| Formula | Space group | Theory | Computed VBM–CBM gap [eV] |
|---|---|---|---|
| Ir4Mg3Si | Fmmm, no. 69 | DFT-HSE06 | 0.00 |
| C3Ca4Fe4NP4 | I4mm, no. 107 | DFT-r2SCAN | 0.00 |